monoclinic In₃AlSc₂Se₆ (Cm, No. 8) by DFT (LDA) (remark: doubtful: it includes the strain energy of another functional's geometry) => energy of mixing from ScInSe2 and AlInSe2 in the R3m structure 22.32 meV/atom